Simulation summary

According to RPBE, a perfect crystal of bcc Mo (uniaxial tensile strain perpendicular to (310) at 0 K, no Poisson contraction or shear, minimal cell precluding slip, positive in tension) has a normal stress (at 0% strain) of -0.2 GPa, a normal stress (at 3% strain) of 11.3 GPa, a normal stress (at 6% strain) of 20.4 GPa, a normal stress (at 9% strain) of 27.4 GPa, a normal stress (at 12% strain) of 32.4 GPa and a normal stress (at 15% strain) of 35.3 GPa.